MoCo3 [R-3m] by r2SCAN => density of states within about 0.4 eV of the Fermi energy 0.722 states/eV per atom, spin polarization ratio near the Fermi energy 0.27 %, maximum spin magnetic moment on a single atom 0.892 Bohr magnetons
MnFe4Pt3Co4 [Pmmm] by PBEsol+SOC => density of states within about 0.4 eV of the Fermi energy 1.030 states/eV per atom, maximum spin magnetic moment on a single atom 3.359 Bohr magnetons, largest orbital moment magnitude on any atom 0.086 Bohr magnetons
Zr2Ti2Fe2As3 [P1] by HLE17 => density of states within about 0.4 eV of the Fermi energy 0.769 states/eV per atom
NbPt4Se8Te2 [P3m1], +1.6% (0001) biaxial strain by rMS-RPBEl => density of states within about 0.4 eV of the Fermi energy 0.342 states/eV per atom
ordered SnTaS0.5Se3.5 [P3m1] by LDA => density of states within about 0.4 eV of the Fermi energy 0.357 states/eV per atom
MoReS4 [Pmmn] by r2SCAN+SOC => density of states within about 0.4 eV of the Fermi energy 0.409 states/eV per atom
Pd3PtNi6 [Cm], Cm ordering, 36% unlike pairs by HISS => density of states within about 0.4 eV of the Fermi energy 0.256 states/eV per atom, spin polarization ratio near the Fermi energy -20.60 %, maximum spin magnetic moment on a single atom 1.387 Bohr magnetons
CuClI [P1], P1 ordering, 50% unlike pairs by r2SCAN => density of states within about 0.4 eV of the Fermi energy 0.502 states/eV per atom
PdAuAl2 [P4/mmm] by PBEsol => density of states within about 0.4 eV of the Fermi energy 0.242 states/eV per atom, total-energy difference E − E_P-3m1 -107.2 meV/atom
Mn4FeRu3Ni4Ga4 [P-43m], -0.75% uniaxial strain along [111] by r2SCAN+rVV10 => density of states within about 0.4 eV of the Fermi energy 0.511 states/eV per atom, spin polarization ratio near the Fermi energy 63.42 %, maximum spin magnetic moment on a single atom 3.415 Bohr magnetons
Sc2HfZr2Co2 [P1] by PBEsol => density of states within about 0.4 eV of the Fermi energy 1.130 states/eV per atom
Hf2Nb3MoN6 [Amm2], -2% (001) biaxial strain by HSE06 => density of states within about 0.4 eV of the Fermi energy 0.256 states/eV per atom, elastic strain energy 18.83 meV/atom, mean in-plane normal stress in the tension-positive convention -14.55 GPa
NiVO4 [P2/c], -2.25% strain applied along the [010] axis by r2SCAN => density of states within about 0.4 eV of the Fermi energy 0.271 states/eV per atom, spin polarization ratio near the Fermi energy 80.82 %, maximum spin magnetic moment on a single atom 0.896 Bohr magnetons, elastic strain energy 3.248 meV/atom, uniaxial stress (tension positive) -5.260 GPa
Ni4AgPdSn8 [C2/m], -2% biaxial strain in the (001) plane by r2SCAN+rVV10 => density of states within about 0.4 eV of the Fermi energy 0.316 states/eV per atom, elastic strain energy 8.959 meV/atom, mean in-plane normal stress in the tension-positive convention -3.754 GPa
NbFe2Ni8 [C2/m] by r2SCAN => density of states within about 0.4 eV of the Fermi energy 0.830 states/eV per atom, spin polarization ratio near the Fermi energy -41.60 %, maximum spin magnetic moment on a single atom 3.151 Bohr magnetons
WCr2PtC [P4/mmm], +0.5% (001) biaxial strain by rMGGAC => density of states within about 0.4 eV of the Fermi energy 0.614 states/eV per atom, maximum spin magnetic moment on a single atom 2.342 Bohr magnetons